{"compound": "diffusion of the interstitial H along the (112)[1-10] symmetric tilt grain boundary in θ-CuAl2", "method": "DFT (r2SCAN)", "remark": "not checked against measurements", "defect segregation energy, E_seg, from the CuAl₂ bulk to the boundary (negative for attraction) [eV]": -0.13}
{"compound": "diffusion of the interstitial H along the coincidence interface of Al-terminated θ-CuAl2(001) with O-terminated α-quartz SiO2(0001)", "system": "matched at 3:5 surface cells, rotated by 15°, SiO2 strained by 3.5% and -0.4%", "method": "DFT (r2SCAN)", "remark": "this method missed its lab check; an idealized interface", "defect segregation energy, E_seg, from the CuAl₂ bulk to the boundary (negative for attraction) [eV]": -0.73}